According to r²SCAN+rVV10, the ligand transfer F* + In(CH3)3 → CH3* + InF(CH3)2, which hands CH3 to a top Ga atom (originally bonded to 5 F) on GaF3(01-12) at its fivefold site (lateral cell area of 2.01 nm²) (remark: other bonds change too) has an interatomic C-Ga distance in the activated complex (bond made by the reaction) of 2.16 Å, an interatomic In-F distance in the activated complex (bond made by the reaction) of 2.18 Å, an indium-carbon distance in the transition-state geometry, for the bond that breaks of 2.36 Å and an ω_imag at the TS, lower bound on its absolute value of 219 cm^-1.